formula  symmetry  functional  states at the Fermi level per eV per atom of its element (Y 4d)  states at the Fermi level per eV per atom of its element (Ni 3d)  states at the Fermi level per eV per atom of its element (In 5s)  states at the Fermi level per eV per atom of its element (In 5p)
YNiIn6  P4/mmm, #123  r²SCAN  0.64  0.41  0.090  0.18